Computed values

[rev-vdW-DF2] Sc in place of one Ti atom 4.6 Å below the Si/Ti-terminated C54-TiSi2(131) surface, axes a < b < c: height of Sc above the clean surface's top atoms = -4.56 Å, displacement of Sc from the lattice site = 0.04 Å, distance from Sc to the nearest Si = 2.60 Å, distance from Sc to the nearest Ti = 3.21 Å, Bader charge of Sc = 1.24 e, largest displacement of a host atom = 0.10 Å